Simulation summary

HSE06 on r2SCAN geometries gives interstitial hydrogen at an intrinsic stacking fault on the (111) plane of AlSb (F-43m) (q = +1) (remark: not checked against measurements) a minimum segregation energy over sites in the planar fault, for the side of the polar fault on which the defect has the lower energy, negative if bound to the fault of -0.032 eV. HSE06 hybrid DFT gives a defect pair of a Zn substitutional and a Ge substitutional in diamond cubic Si (Fd-3m) (charge +1, spin 3/2, about C3v symmetry, nucleus: Si with 3 Si at 2.35 to 2.36 Å and 1 Ge at 2.39 Å, 3.95 Å from the atom with the most spin, mean of 3 alike) (remark: the ground state is unsure; probably depends on the cell's size; sensitive to the k-mesh; the isotropic part lacks core polarization) an A_iso(²⁹Si) of 0.70 MHz and a b(²⁹Si) (A∥ = a + 2b) of -1.65 MHz. r2SCAN+rVV10 predicts that H2 adsorbed on a full inhibitor layer of HCOOH (bound by HCOOH + OH* → CHO2* + H2O; 4.1 per nm²) on amorphous SiO2 with 4.1 OH per 100 Å² of surface (supercell area of 1.45 nm²) (remark: one patch of a glass that a learned potential made; the slab has a lower form) has a change in the cell's dipole moment on adsorption (positive if its positive end points outward) of -0.06 e Å, a shift in the adsorption energy due to zero-point vibrations of 0.05 eV and an entropy change upon adsorption within the harmonic approximation, T = 250 °C, p = 1 bar of -71 J/(mol K). PBEsol (partly with r2SCAN force constants) + T-matrix and Boltzmann transport predicts that a Si substitutional on Ge in rutile GeO2 (charge state 0, 1×10²⁰ defects per cm³) (remark: the same calculation in r2SCAN missed its lab check) has a κ_lat perpendicular to c at 300 K of 34.8 W/m-K and a lattice thermal conductivity along the c axis at 300 K of 54.9 W/m-K. r2SCAN-D4//ωB97X-D3(BJ) predicts that the gas-phase dissociative ionization e⁻ + Zr(tBu)Cl3 → Zr(tBu)Cl2 + Cl⁺ + 2 e⁻ (remark: not checked against measurements) has a minimum energy thermochemically required for the reaction at 0 K of 18.09 eV. PBE0-D3(BJ)/SMD//B3LYP-D4 with no outer waters predicts that [Ga(H2O)6]³⁺ + C2H3N ⇌ [Ga(C2H3N)(H2O)5]³⁺ + H2O in water (ligand, in any protonation state: acetonitrile) (remark: the same calculation in ωB97M-V/SMD missed its lab check; the method's mean absolute error on like measurements is 8.8 log units) has a log10 of the stability constant at 25 °C of -1.8. r2SCAN+rVV10 predicts that NH2 adsorbed on the clean La2O3(0001) surface of the hexagonal phase (molecular adsorbate, areal density 0.83 nm⁻²) has a shortest adsorbate–surface N–La distance of 2.62 Å and a largest N-H bond length change upon adsorption of -0.005 Å. rev-vdW-DF2 on r2SCAN+rVV10 geometries predicts that the reaction Si-O + HBr → Si-Br + H-O of one molecule with one Si-O bond in OSG network (SiCOH) of composition Si27C18O45H54 with 1.5 silicon atoms per CH3 group (single typical site: bond length 1.62 Å, Si under attack with 3 O and 1 C neighbors, departing O with 2 Si neighbors and a bond angle of 150°) (remark: the same calculation in r2SCAN+rVV10 missed its lab check on reaction energies; the glass is a bond-switching model) has a reaction energy ΔE referenced to the isolated molecule and the bare glass, negative if favorable of 0.64 eV.